BiScO4 [Cmmm], Gd on Bi's site, in equilibrium with the phases into which the crystal would decompose by r2SCAN with HSE06 band edges → formation energy at the VBM for charge state -1 4.30 eV, formation energy at the VBM for charge state -2 5.08 eV
FeRh₃Pt₂ [P4/mmm, #123] by r2SCAN + spin-orbit coupling → magnetic anisotropy constant K 0.47 MJ/m³, MAE 0.25 meV per magnetic atom
Ag₅AuGa₂ [Immm, #71], recoil-free γ-ray resonance absorption by gold-197 by r²SCAN → quadrupole splitting ΔEQ of Au -1.23 mm/s, gold electric field gradient (Vzz) -11.5 ×10²¹ V/m², EFG asymmetry (Au) 0.26
β-Cs₂I₄O₁₁, cesium vacancy, Wyckoff position 4e at (0.12, 0.25, 0.06) by r2SCAN with HSE06 band edges → spectral width of the emission at T = 300 K (e⁻ capture, initial q = 0) 0.74 eV